DFT results

In experiments on bulk CdO (phase not stated), the smallest direct gap is 2.28 eV (100 K, thermoreflectance). Calculations on a (0001)-oriented hexagonal CdO surface (space group P63/mmc, no. 194) (11.8 Å film) with GGA-PBEsol yield a theoretical direct gap E_g,dir of 0.287 eV.
Calculations on ScTlGeBr6 (space group P312) with GGA-PBEsol yield a theoretical direct gap E_g,dir of 2.605 eV.